Calculated properties

| Compound | Symmetry | Method | Remark | Result |
|---|---|---|---|---|
| CdK2GeSe4 | I-4, No. 82 | LDA | - | electron effective mass 0.24 m_e |
| AlIn4Sb4As | Imm2, No. 44 | SevenNet-l3i5 (machine-learned potential) | without LO-TO splitting | highest zone-center phonon 281 cm-1 |